Computed values

MgSc2SiN4 in I-42m, cell parameters taken from MgGa2SiN4 by mBJ -> hole mass (harmonic mean over directions) 2.977 m_e
TiMnS8 in P422 by MACE-MPA-0 (machine-learned potential) -> bulk modulus 48 GPa
CoPtNi2Ge2 in P4mm by RPA@r²SCAN (remark: doubtful: a missing or small moment may come from starting with too little spin, or none) -> energy of formation -0.22 eV per atom
Cd3N2 in R-3c by vdW-DF-cx -> density of states within about 0.2 eV of the Fermi level 0.137 states/eV per atom
La2MnRu3As4 in P-4m2 by SevenNet-0 (machine-learned potential) -> volume 19.1 Å³ per atom
NbMoWReSe8 in Pmm2 by DFT (r2SCAN) -> density of states within about 0.4 eV of the Fermi level 0.399 states/eV per atom
BaMn2Ge2 in I4/mmm, spins alternating (110) planes by rVV10 (remark: doubtful: it includes the strain energy of another functional's geometry) -> energy relative to the ferromagnetic start 198.2 meV per Mn atom
Ca4Bi4O8IBr3 in Cm, biaxially strained by -1.5% in the (010) plane, cell otherwise fixed by MACE-MPA-0 (machine-learned potential) -> energy relative to the unstrained cell 3.397 meV/atom, mean in-plane stress, positive in tension -1.765 GPa
InGa7Se7S in P3m1, +1% biaxial strain parallel to (0001) by r²SCAN+D3(BJ) -> strain normal to the (0001) plane -0.580 %
Ba2Mg4Ni2ZnCd in P4mm by DFT (r2SCAN) -> density 4.516 g/cm³, mean distance to the nearest neighbour 2.820 Å, lattice constant a 4.431 Å, lattice constant c 24.98 Å, mean distance from the Ni site to its 5 nearest neighbours 2.712 Å
Hf4NbC4 in I4/m, -3% biaxial strain parallel to (001) by LDA (VWN) -> density of states within about 0.2 eV of the Fermi level 0.452 states/eV per atom
Li3PuO4 in I4/mmm by DFT-PBEsol -> largest spin moment on one atom 3.249 μB
Sr2Rh4NiP3 in P-4m2, -1% biaxial strain parallel to (100) by SevenNet-0 (machine-learned potential) -> volume 16.9 Å³ per atom
NaTlBr2Cl2 in Cm by PET-OMat-S+D3(BJ) (machine-learned potential) -> shear modulus (Hill average) 7.81 GPa, Young's modulus (Hill average) 20.07 GPa, Poisson's ratio (Hill average) 0.285
Ga3In4As4Sb3 in R3m, at 8 GPa by hybrid DFT (HSE06) -> calculated smallest direct gap 1.053 eV
Ga4TeSeS2, two-dimensional crystal by MS2 -> hole mass (harmonic mean over directions) 0.223 m_e
Pb7Bi2 in P-31m, -0.8% biaxial strain parallel to (0001) by r²SCAN+SOC -> volume 31.4 Å³ per atom
FeMnPtAu5 in Pmm2 by hybrid DFT (HSE06) -> calculated band gap 0.00 eV
C6F4S4 in P21/c by HSE06+D3(BJ) -> calculated band gap 1.84 eV
Hf5C4N in R-3m by hybrid DFT (HSE06) -> volume 12.3 Å³ per atom
Y3HfZn2Al6 in R3m, on the lattice of HfSc3Zn2Al6 by DFT-PBEsol -> density of states within about 0.4 eV of the Fermi level 0.586 states/eV per atom
Pt2NiAg3 in C2/m by DFT (LDA) -> density of states within about 0.2 eV of the Fermi level 0.634 states/eV per atom
NbVI6 in P-31m by HSE06+D3(BJ) -> largest spin moment on one atom 2.552 μB
Pd2Pb in P63/mmc by r²SCAN-L -> volume 18.4 Å³ per atom